Simulation summary

Calculations on Ge2As2STe4 (No. 160) (-1% biaxial strain parallel to (0001)) with rev-vdW-DF2 yield a lattice constant a of 3.990 Å, a lattice constant c of 51.70 Å, a density of 5.853 g/cm³, a mean distance to the nearest neighbour of 2.772 Å, a shortest distance from As to its first shell of neighbours of 2.814 Å and a longest distance from As to its first shell of neighbours of 3.020 Å.
With PBE+U, we obtain for MnLaSi2O7 (No. 67) a lattice constant a of 8.101 Å, a lattice constant b of 14.09 Å and a lattice constant c of 4.571 Å.